DFT results

## bilayer of WSiGeN4 (N-Si-N-W-N-Ge-N from the bottom) in AbBcBbA AcCbCcA stacking, stacking notation starts at the bottom, capitals mark anions
r2SCAN+rVV10 results
remark: not checked against measurements
relative energy with respect to AbBcBbA BaAcAaB stacking: 91.97 meV per unit cell
d_int (distance between the layers' facing atomic planes): 3.449 Å
electrostatic potential difference (vacuum above minus vacuum below): -996.1 mV